First-principles data

r2SCAN predicts that monoclinic Ti8Mo2Rh [C2/m] has a magnetic moment of 0.00 μ_B/atom. r2SCAN predicts that trigonal CsCe(SeO4)2 [P-3] has a magnetic moment of 0.00 μ_B/atom. r2SCAN+rVV10 gives monoclinic Yb(H2PO2)3 [C2/m] a magnetic moment of 0.06 μ_B/atom. r2SCAN gives tetragonal Sr2InGa [P4/mmm] a magnetic moment of 0.00 μ_B/atom. r2SCAN gives rhombohedral Zr2PdAl3 [R-3m] a magnetic moment of 0.29 μ_B/atom. r2SCAN+U gives triclinic TiO (titanium monoxide) [P1] a magnetic moment of 0.14 μ_B/atom. r2SCAN predicts that orthorhombic MgZrCo [Cmcm] has a magnetic moment of 0.00 μ_B/atom. r2SCAN+rVV10 gives rhombohedral Tl4Ce3PuSe8 [R-3m] a magnetic moment of 0.50 μ_B/atom. r2SCAN gives monoclinic Cr5Rh6Sb [C2/m] a magnetic moment of 0.00 μ_B/atom. r2SCAN predicts that La5Ag2Si2 [Cmce] has a magnetic moment of 0.00 μ_B/atom. r2SCAN+U gives orthorhombic Mg3Fe2O7 [Cmc2_1] a magnetic moment of 0.00 μ_B/atom. r2SCAN gives tetragonal TaFeNi14 [P4/mmm] a magnetic moment of 0.68 μ_B/atom. r2SCAN gives tetragonal Mn2Pt9Sn [P4/mmm] a magnetic moment of 0.79 μ_B/atom. r2SCAN+U predicts that orthorhombic K2PuCl5 [Pnma] has a magnetic moment of 0.62 μ_B/atom. r2SCAN+U gives triclinic Na2Cu2Si4O11·2H2O [P-1] a magnetic moment of 0.00 μ_B/atom. r2SCAN+U predicts that monoclinic SrVSiO5 [C2/c] has a magnetic moment of 0.00 μ_B/atom. r2SCAN+rVV10 gives trigonal TlCaPuBr6 [P-31c] a magnetic moment of 0.56 μ_B/atom. r2SCAN+U predicts that rhombohedral KCrF6 [R-3] has a magnetic moment of 0.12 μ_B/atom. r2SCAN gives hexagonal FeOs2Be3 [P6_3/mmc] a magnetic moment of 0.00 μ_B/atom. r2SCAN predicts that orthorhombic CoNi5Rh2 [Pbam] has a magnetic moment of 1.01 μ_B/atom. r2SCAN+U predicts that orthorhombic MnSc2UO8 [Cmmm] has a magnetic moment of 0.00 μ_B/atom. r2SCAN gives tetragonal GaOsO4 [I4_1md] a magnetic moment of 0.00 μ_B/atom. r2SCAN+rVV10 predicts that tetragonal Rb4CrS4 [P4_2/nmc] has a magnetic moment of 0.22 μ_B/atom. r2SCAN+rVV10 predicts that monoclinic Cs2LiPa2Se6 [C2/m] has a magnetic moment of 0.09 μ_B/atom. In experiments on Gd (P63/mmc), the saturation moment per atom is 7.55 μB (bulk). r2SCAN gives hcp gadolinium [P6_3/mmc] a magnetic moment of 7.93 μ_B/atom. r2SCAN+U gives triclinic Cr2SnV3(PO4)6 [P1] a magnetic moment of 0.25 μ_B/atom. r2SCAN gives trigonal NaLiMnSe2 [P3m1] a magnetic moment of 0.00 μ_B/atom. r2SCAN predicts that monoclinic ScNi4 [C2/m] has a magnetic moment of 0.23 μ_B/atom. r2SCAN+rVV10 gives monoclinic NaCeNiSe3 [P2_1/m] a magnetic moment of 0.37 μ_B/atom. r2SCAN gives orthorhombic Ni5Pt6Sb [Immm] a magnetic moment of 0.47 μ_B/atom. r2SCAN+rVV10 predicts that monoclinic Co2IrNb4Se12 [C2/m] has a magnetic moment of 0.00 μ_B/atom. r2SCAN+U predicts that monoclinic NaUVO5 [C2/c] has a magnetic moment of 0.25 μ_B/atom.